Relaxed structures from a DFT study of Au on B's site at the As core of the 90° Shockley partial in BAs (F-43m)

They can include metastable forms and reference structures, such as a clean host or a free molecule. Learned potentials proposed many of the starting structures, and made any amorphous part.

The host after the guest has left (288 As and 288 B atoms), relaxed in r2SCAN:
576
Lattice="16.5858 -16.6472 0.0114 18.557 16.6472 -0.0169 0 0 13.5337" pbc="T T T"
As 17.331 -14.205 0.036
B 19.245 -13.498 0.033
As 13.282 -11.448 0.021
As 19.15 -11.425 0.023
B 15.234 -10.742 0.024
B 21.067 -10.709 0.015
As 9.28 -8.69 0.016
As 15.199 -8.658 0.018
As 21.032 -8.656 0.012
B 11.252 -7.97 0.004
B 17.156 -7.969 0.018
As 17.173 -5.89 0.018
As 22.968 -5.938 0.005
B 24.91 -5.311 0.018
B 7.26 -5.174 0.012
B 13.26 -5.178 0.013
B 19.133 -5.205 0.015
As 24.923 -3.289 0.023
As 30.626 -3.19 0.017
As 7.193 -3.08 0.008
As 13.34 -3.088 0.014
As 19.212 -3.13 0.018
B 3.222 -2.431 0.033
B 15.352 -2.416 0.016
B 21.173 -2.448 0.013
As 21.334 -0.37 0.018
As 32.322 -0.369 0.029
As 15.572 -0.339 0.028
B 23.29 0.288 0.013
B 17.554 0.35 0.015
As 17.793 2.425 0.014
As 29.986 2.366 0.024
As 6.492 2.488 0.012
As 12.067 2.554 0.025
B 19.781 3.115 0.013
B 31.932 3.12 0.018
B 14.002 3.179 0.012
As 14.079 5.232 0.007
As 19.891 5.193 0.01
B 27.838 5.829 0
B 16.022 5.906 0.007
B 21.874 5.871 0.01
As 16.053 7.97 0.006
As 21.908 7.959 0.008
B 12.191 8.648 0.001
B 23.878 8.649 0.006
B 17.997 8.662 0.006
As 12.178 10.692 0.003
As 17.976 10.735 0.006
As 23.862 10.748 0.005
B 14.1 11.399 -0.001
B 19.918 11.431 0.007
As 19.839 13.509 0.012
B 15.938 14.189 0.009
As 2.999 -0.338 0.079
B 30.348 0.295 0.061
B 1.008 0.355 0.055
B 6.745 0.392 0.085
B 11.606 0.569 0.3
B 9.952 0.563 0.998
As 9.327 2.541 1.532
As 10.305 -3.008 1.596
B 7.365 5.965 1.647
As 14.407 -14.216 1.722
B 16.335 -13.503 1.723
As 16.234 -11.429 1.715
As 22.039 -11.397 1.698
B 12.253 -10.79 1.711
B 18.17 -10.734 1.713
As 12.233 -8.677 1.703
As 18.132 -8.66 1.708
As 23.93 -8.649 1.68
B 8.291 -7.971 1.708
B 14.207 -7.972 1.711
B 20.072 -7.967 1.705
B 25.877 -8.005 1.694
As 25.872 -5.978 1.698
As 14.225 -5.876 1.711
As 20.085 -5.901 1.706
As 8.291 -5.844 1.699
B 27.791 -5.276 1.701
B 16.206 -5.197 1.711
B 22.032 -5.227 1.698
B 10.28 -5.129 1.654
As 22.092 -3.159 1.703
As 27.779 -3.226 1.702
As 4.246 -3.105 1.725
As 16.288 -3.114 1.717
B 24.038 -2.506 1.703
B 29.687 -2.504 1.707
B 6.205 -2.368 1.735
B 12.385 -2.355 1.689
B 18.272 -2.428 1.713
As 29.375 -0.471 1.715
As 24.143 -0.41 1.704
As 18.45 -0.35 1.721
B 20.426 0.339 1.712
B 26.147 0.252 1.699
B 33.243 0.346 1.714
B 14.693 0.364 1.734
As 26.737 2.277 1.7
As 14.901 2.443 1.706
As 20.728 2.409 1.706
As 3.642 2.454 1.717
B 28.872 2.964 1.701
B 16.862 3.126 1.707
B 22.767 3.074 1.703
B 5.522 3.193 1.695
B 11.181 3.304 1.687
As 28.825 5.104 1.696
As 16.966 5.201 1.701
As 22.855 5.163 1.7
As 11.205 5.311 1.691
B 24.86 5.82 1.698
B 13.144 5.939 1.694
B 18.929 5.891 1.701
As 24.879 7.945 1.695
As 13.157 7.98 1.693
As 18.967 7.969 1.699
B 15.091 8.664 1.695
B 20.927 8.66 1.699
As 15.068 10.723 1.695
As 20.911 10.746 1.7
B 16.996 11.424 1.697
B 22.868 11.453 1.699
As 16.916 13.495 1.698
B 18.835 14.201 1.7
As 18.624 16.293 1.71
As 12.729 -0.281 1.772
B 3.97 0.374 1.781
As 6.036 -0.268 1.875
As 9.849 -0.236 3.033
B 9.405 -2.301 3.297
B 8.354 3.275 3.254
As 8.331 5.3 3.317
As 17.33 -14.204 3.416
B 19.244 -13.494 3.416
As 13.283 -11.45 3.402
As 19.149 -11.425 3.405
B 15.235 -10.743 3.404
B 21.071 -10.722 3.396
As 9.278 -8.69 3.397
As 15.2 -8.66 3.401
As 21.035 -8.663 3.394
B 11.247 -7.959 3.389
B 17.157 -7.97 3.4
B 22.967 -7.981 3.378
As 17.176 -5.892 3.4
As 22.968 -5.939 3.386
As 11.256 -5.838 3.373
B 24.91 -5.312 3.38
B 13.249 -5.163 3.403
B 19.134 -5.204 3.398
B 7.311 -5.116 3.4
As 24.922 -3.289 3.382
As 30.628 -3.189 3.397
As 13.307 -3.065 3.414
As 19.216 -3.13 3.4
As 7.3 -2.977 3.398
B 26.827 -2.596 3.419
B 3.203 -2.434 3.409
B 15.334 -2.409 3.414
B 21.175 -2.448 3.397
As 21.339 -0.37 3.399
As 32.328 -0.368 3.398
As 2.974 -0.341 3.428
B 23.295 0.287 3.401
B 30.357 0.295 3.362
B 0.996 0.355 3.413
B 11.791 0.395 3.449
B 17.541 0.352 3.432
As 23.712 2.349 3.413
As 17.793 2.427 3.403
As 29.987 2.366 3.382
As 12.03 2.484 3.376
As 6.47 2.555 3.401
B 25.817 2.982 3.419
B 13.979 3.143 3.394
B 19.783 3.117 3.398
B 31.932 3.12 3.387
As 25.844 5.109 3.406
As 14.066 5.211 3.386
As 19.893 5.196 3.393
B 27.838 5.829 3.39
B 16.015 5.894 3.391
B 21.879 5.877 3.39
B 10.254 5.968 3.376
As 10.252 7.994 3.382
As 16.047 7.962 3.387
As 21.915 7.97 3.388
B 12.192 8.654 3.38
B 17.992 8.657 3.39
B 23.893 8.667 3.385
As 12.179 10.696 3.379
As 17.971 10.732 3.389
As 23.889 10.78 3.385
B 14.102 11.401 3.39
B 19.912 11.428 3.39
As 19.829 13.505 3.391
B 15.941 14.19 3.388
As 15.544 -0.332 3.454
As 26.592 -0.59 3.556
B 6.925 0.56 3.698
B 8.57 0.553 4.406
As 9.193 2.522 4.933
As 10.293 -3.007 5.046
As 24.287 -0.55 4.963
B 7.372 5.956 5.033
As 14.396 -14.221 5.105
B 16.329 -13.508 5.107
As 16.23 -11.432 5.099
As 22.036 -11.388 5.096
B 12.279 -10.754 5.091
B 18.168 -10.736 5.097
As 12.25 -8.658 5.083
As 18.13 -8.663 5.093
As 23.934 -8.65 5.065
B 8.29 -7.974 5.089
B 14.217 -7.962 5.091
B 20.071 -7.971 5.086
B 25.873 -7.985 5.08
As 25.87 -5.953 5.083
As 14.235 -5.873 5.089
As 20.085 -5.908 5.087
As 8.291 -5.85 5.088
B 27.807 -5.3 5.085
B 16.214 -5.195 5.092
B 22.028 -5.237 5.079
B 10.274 -5.13 5.07
As 27.793 -3.268 5.09
As 22.088 -3.183 5.081
As 4.226 -3.122 5.092
As 16.303 -3.116 5.096
B 24.029 -2.564 5.068
B 29.661 -2.495 5.081
B 6.164 -2.37 5.088
B 18.288 -2.426 5.095
B 12.338 -2.349 5.127
As 29.509 -0.399 5.069
As 18.489 -0.35 5.107
B 20.463 0.344 5.097
B 27.531 0.294 5.129
B 33.247 0.343 5.097
B 3.85 0.371 5.133
As 26.985 2.335 5.095
As 14.886 2.442 5.097
As 20.731 2.415 5.09
As 3.637 2.461 5.098
B 16.859 3.122 5.093
B 22.751 3.09 5.085
B 28.958 3.076 5.084
B 5.525 3.213 5.097
B 11.131 3.178 5.063
As 11.178 5.239 5.063
As 16.965 5.2 5.086
As 22.85 5.174 5.083
As 28.878 5.164 5.079
B 24.849 5.848 5.08
B 13.123 5.905 5.074
B 18.93 5.887 5.085
As 13.147 7.958 5.07
As 18.966 7.966 5.082
As 24.874 7.957 5.077
B 15.086 8.648 5.077
B 20.926 8.654 5.082
As 15.069 10.707 5.076
As 20.907 10.739 5.08
B 16.994 11.422 5.08
B 22.861 11.44 5.077
As 16.919 13.496 5.081
B 18.841 14.201 5.086
As 18.644 16.296 5.097
As 5.801 -0.287 5.179
As 12.498 -0.259 5.25
B 14.577 0.371 5.159
As 8.675 -0.267 6.411
B 9.141 -2.331 6.671
B 23.459 0.295 6.733
As 23.752 2.363 6.746
B 25.828 3.012 6.748
B 8.349 3.256 6.665
As 8.321 5.285 6.72
As 17.332 -14.205 6.802
B 19.246 -13.496 6.799
As 13.283 -11.447 6.788
As 19.152 -11.423 6.789
B 15.236 -10.741 6.791
B 21.069 -10.704 6.782
As 9.283 -8.685 6.783
As 15.201 -8.656 6.785
As 21.038 -8.65 6.779
B 11.255 -7.966 6.771
B 17.159 -7.966 6.785
B 22.973 -7.966 6.761
As 11.271 -5.857 6.755
As 17.179 -5.887 6.785
As 22.982 -5.919 6.769
B 24.923 -5.269 6.777
B 7.26 -5.174 6.779
B 13.262 -5.176 6.781
B 19.142 -5.2 6.782
As 24.959 -3.226 6.776
As 30.632 -3.2 6.767
As 7.192 -3.08 6.775
As 13.343 -3.087 6.783
As 19.23 -3.124 6.785
B 26.887 -2.597 6.787
B 3.221 -2.431 6.799
B 15.356 -2.414 6.787
B 21.201 -2.444 6.776
As 21.433 -0.372 6.751
As 32.331 -0.37 6.793
As 3 -0.338 6.846
As 15.581 -0.338 6.804
B 30.359 0.292 6.793
B 1.01 0.355 6.821
B 17.572 0.35 6.795
As 17.799 2.425 6.786
As 29.987 2.366 6.787
As 6.492 2.488 6.779
As 12.066 2.554 6.793
B 19.79 3.113 6.785
B 31.933 3.119 6.785
B 14.001 3.18 6.779
As 25.85 5.127 6.756
As 14.078 5.234 6.772
As 19.894 5.191 6.779
B 27.843 5.837 6.767
B 10.25 5.95 6.752
B 16.022 5.908 6.774
B 21.878 5.868 6.778
As 10.249 7.984 6.755
As 16.052 7.971 6.772
As 21.909 7.958 6.776
B 12.195 8.635 6.761
B 23.878 8.65 6.772
B 17.996 8.663 6.773
As 12.184 10.671 6.76
As 17.975 10.736 6.772
As 23.861 10.749 6.771
B 14.102 11.389 6.761
B 19.917 11.432 6.774
As 19.838 13.509 6.778
B 15.94 14.186 6.771
As 27.118 -0.586 6.897
B 6.745 0.392 6.852
B 11.605 0.569 7.068
B 9.951 0.564 7.765
As 9.326 2.541 8.298
As 23.93 -8.646 8.446
B 10.281 -5.127 8.421
As 10.305 -3.007 8.362
B 7.364 5.968 8.414
As 14.409 -14.216 8.488
B 16.337 -13.502 8.49
As 16.236 -11.428 8.482
As 22.039 -11.396 8.465
B 12.256 -10.786 8.478
B 18.173 -10.73 8.479
As 12.236 -8.673 8.469
As 18.137 -8.656 8.475
B 8.293 -7.967 8.474
B 14.21 -7.97 8.478
B 20.079 -7.959 8.472
B 25.871 -7.997 8.46
As 25.869 -5.966 8.465
As 14.23 -5.873 8.478
As 20.098 -5.892 8.472
As 8.292 -5.842 8.466
B 27.808 -5.34 8.469
B 16.212 -5.193 8.478
B 22.048 -5.211 8.465
As 27.809 -3.327 8.469
As 4.245 -3.105 8.492
As 16.299 -3.11 8.484
As 22.125 -3.142 8.47
B 29.694 -2.566 8.473
B 24.08 -2.483 8.469
B 6.204 -2.368 8.502
B 12.385 -2.354 8.456
B 18.291 -2.426 8.479
As 29.444 -0.536 8.476
As 18.507 -0.353 8.488
As 24.282 -0.407 8.47
As 12.729 -0.281 8.539
B 20.53 0.336 8.479
B 26.217 0.284 8.467
B 33.246 0.345 8.48
B 3.97 0.374 8.548
B 14.692 0.366 8.501
As 26.745 2.312 8.467
As 14.902 2.445 8.472
As 20.759 2.408 8.472
As 3.642 2.454 8.484
B 28.877 2.97 8.468
B 16.863 3.128 8.474
B 22.794 3.064 8.47
B 5.522 3.194 8.462
B 11.18 3.304 8.454
As 28.831 5.111 8.463
As 16.967 5.202 8.467
As 22.865 5.16 8.467
As 11.204 5.31 8.458
B 24.865 5.831 8.465
B 13.144 5.937 8.461
B 18.93 5.891 8.468
As 13.159 7.975 8.46
As 18.967 7.969 8.466
As 24.88 7.951 8.461
B 15.091 8.663 8.462
B 20.927 8.66 8.465
As 15.069 10.721 8.462
As 20.911 10.745 8.467
B 16.995 11.423 8.464
B 22.867 11.453 8.465
As 16.916 13.493 8.465
B 18.833 14.2 8.467
As 18.627 16.294 8.477
As 6.035 -0.268 8.642
As 9.848 -0.236 9.798
As 27.125 -0.584 10.035
B 8.353 3.275 10.021
B 22.974 -7.968 10.145
As 11.257 -5.836 10.14
B 9.404 -2.301 10.063
As 12.029 2.484 10.142
As 8.33 5.3 10.083
B 10.252 5.969 10.142
As 10.251 7.995 10.148
As 17.331 -14.204 10.184
B 19.245 -13.492 10.182
As 13.284 -11.45 10.169
As 19.151 -11.422 10.171
B 15.236 -10.743 10.171
B 21.073 -10.717 10.163
As 9.282 -8.685 10.164
As 15.202 -8.659 10.167
As 21.04 -8.656 10.161
B 11.25 -7.955 10.156
B 17.16 -7.968 10.166
As 17.181 -5.889 10.166
As 22.982 -5.92 10.155
B 24.924 -5.27 10.155
B 13.251 -5.161 10.169
B 19.143 -5.2 10.164
B 7.311 -5.115 10.167
As 24.959 -3.226 10.162
As 30.634 -3.199 10.18
As 13.309 -3.063 10.179
As 19.233 -3.124 10.167
As 7.299 -2.977 10.165
B 26.888 -2.595 10.151
B 3.202 -2.434 10.176
B 15.338 -2.407 10.177
B 21.203 -2.444 10.167
As 21.436 -0.373 10.199
As 32.334 -0.37 10.166
As 2.973 -0.341 10.196
As 15.552 -0.331 10.212
B 23.463 0.296 10.211
B 30.361 0.291 10.16
B 0.996 0.355 10.18
B 11.789 0.396 10.215
B 17.558 0.352 10.185
As 17.799 2.426 10.164
As 23.753 2.363 10.193
As 29.988 2.365 10.152
As 6.47 2.555 10.167
B 25.828 3.013 10.186
B 13.977 3.144 10.16
B 19.791 3.114 10.159
B 31.934 3.117 10.154
As 25.85 5.127 10.172
As 14.065 5.213 10.154
As 19.896 5.194 10.157
B 27.843 5.837 10.157
B 16.014 5.895 10.157
B 21.882 5.874 10.155
As 16.047 7.963 10.155
As 21.917 7.968 10.154
B 12.197 8.64 10.154
B 17.991 8.657 10.157
B 23.893 8.668 10.152
As 12.186 10.674 10.156
As 17.971 10.732 10.157
As 23.889 10.781 10.152
B 14.103 11.391 10.162
B 19.911 11.428 10.157
As 19.827 13.505 10.158
B 15.943 14.187 10.159
B 6.925 0.56 10.464
B 8.57 0.554 11.173
As 9.193 2.523 11.699
As 12.25 -8.658 11.849
As 23.934 -8.65 11.831
B 25.873 -7.985 11.845
As 25.87 -5.953 11.849
B 10.274 -5.13 11.837
As 27.793 -3.268 11.849
As 10.292 -3.007 11.812
B 27.53 0.295 11.807
As 26.984 2.335 11.839
B 11.131 3.178 11.829
As 11.178 5.239 11.83
As 28.878 5.164 11.846
B 24.849 5.848 11.848
B 13.123 5.904 11.845
B 18.93 5.887 11.849
B 7.372 5.956 11.799
As 13.147 7.957 11.845
As 18.966 7.965 11.847
As 24.874 7.957 11.846
B 15.086 8.647 11.847
B 20.926 8.654 11.847
As 15.069 10.707 11.849
As 20.907 10.739 11.846
B 16.994 11.422 11.849
B 22.861 11.44 11.844
As 14.396 -14.221 11.874
B 16.329 -13.509 11.874
As 16.23 -11.432 11.866
As 22.036 -11.388 11.862
B 12.279 -10.754 11.859
B 18.168 -10.736 11.864
As 18.13 -8.663 11.859
B 8.29 -7.974 11.857
B 14.217 -7.962 11.857
B 20.071 -7.971 11.854
As 14.235 -5.873 11.855
As 20.085 -5.908 11.855
As 8.291 -5.85 11.855
B 27.808 -5.3 11.853
B 16.214 -5.195 11.857
B 22.028 -5.237 11.851
As 22.087 -3.183 11.859
As 4.226 -3.123 11.859
As 16.302 -3.115 11.859
B 24.029 -2.566 11.872
B 29.661 -2.495 11.864
B 6.164 -2.37 11.855
B 18.287 -2.426 11.856
B 12.337 -2.349 11.892
As 29.507 -0.399 11.882
As 5.801 -0.287 11.947
As 18.488 -0.35 11.86
B 20.462 0.344 11.855
B 33.244 0.343 11.871
B 3.85 0.371 11.899
B 14.575 0.371 11.917
As 14.886 2.442 11.861
As 20.73 2.415 11.854
As 3.637 2.461 11.864
B 16.859 3.122 11.854
B 22.75 3.09 11.853
B 28.958 3.076 11.851
B 5.525 3.213 11.863
As 16.965 5.2 11.85
As 22.85 5.175 11.85
As 16.919 13.496 11.853
B 18.841 14.201 11.854
As 18.642 16.295 11.865
As 24.282 -0.552 11.982
As 12.498 -0.259 12.012
As 8.676 -0.267 13.178
B 9.141 -2.331 13.438
As 26.577 -0.589 13.369
B 8.35 3.256 13.432
B 22.967 -7.978 13.528
As 11.269 -5.859 13.521
B 26.826 -2.594 13.517
As 23.711 2.35 13.526
B 25.817 2.982 13.514
As 25.844 5.11 13.523
As 8.322 5.286 13.486
B 10.252 5.949 13.517
As 10.251 7.983 13.521
